First-principles data

We ran DFT-PBE on PbSn₄ [No. 119] and found that its calculated band gap is 0.00 eV.